Formula	Case	Method	Remark	a_iso(¹¹⁵In) [MHz]	¹¹⁵In A-tensor principal value (smallest by absolute value) [MHz]	Intermediate-magnitude principal value of the ¹¹⁵In hyperfine tensor [MHz]	A_max(¹¹⁵In) (hyperfine principal value of largest magnitude) [MHz]
amorphous mixed oxide of indium, gallium and zinc in the atomic proportions 5:1:6	In atom (neighbours O at 2.06, 2.09, 2.22, 2.23 and 2.35 Å; nearest metal Zn at 3.26 Å; 2.27 Å from the defect) at an O vacancy (charge +1; the missing O was bonded to 4 In; nearest metals In at 1.7 Å, In at 2.2 Å, In at 2.3 Å, In at 2.4 Å and Zn at 3.7 Å)	HSE06 on r2SCAN geometries	not checked against measurements; a learned potential made the glass; it may ionize in a larger cell; this method's Ga and In couplings were 30 to 70% too small in two measured radicals; the isotropic part lacks core polarization; this form is never the stable one in HSE06	251	250	251	251
low-density amorphous structure of InGaZnO4 at 5.53 grams per cubic centimetre	In atom (neighbours O at 2.09, 2.17, 2.20, 2.23 and 2.56 Å; nearest metal Ga at 2.95 Å; 1.97 Å from the defect) at an O vacancy (charge +1; the missing O was bonded to 2 In and 1 Ga; nearest metals In at 2.0 Å, Ga at 2.0 Å, In at 2.7 Å, Ga at 2.9 Å and Zn at 3.3 Å)	DFT-r2SCAN	not checked against measurements; a learned potential made the glass; this method's Ga and In couplings were 30 to 70% too small in two measured radicals; the isotropic part lacks core polarization; this form is never the stable one in HSE06	1436	1369	1374	1564
amorphous mixed oxide of indium, gallium and zinc in the atomic proportions 2:3:1	In atom (neighbours O at 2.10, 2.11, 2.16, 2.18 and 2.22 Å; nearest metal Ga at 3.14 Å; 2.83 Å from the defect) at interstitial H (charge 0; as H on metal; nearest metals Zn at 1.9 Å, Zn at 1.9 Å, In at 2.8 Å, In at 3.0 Å and Ga at 3.2 Å)	DFT-r2SCAN	a learned potential made the glass; this method's Ga and In couplings were 30 to 70% too small in two measured radicals; the isotropic part lacks core polarization; this form is never the stable one in HSE06	-28.2	-27.2	-28.7	-28.8
amorphous mixed oxide of indium, gallium and zinc in the atomic proportions 1:4:1	In atom (neighbours O at 2.07, 2.08, 2.09, 2.10 and 2.29 Å; nearest metal Ga at 3.05 Å; 6.28 Å from the defect) at an O vacancy holding one H (charge 0; as H on metal; the missing O was bonded to 1 In, 1 Ga and 2 Zn; nearest metals Zn at 1.7 Å, Zn at 1.9 Å, Ga at 2.2 Å, In at 2.4 Å and Ga at 3.5 Å)	LAK on r2SCAN geometries	not checked against measurements; a learned potential made the glass; the isotropic part lacks core polarization; this form is never the stable one in HSE06	88.0	85.0	85.0	93.0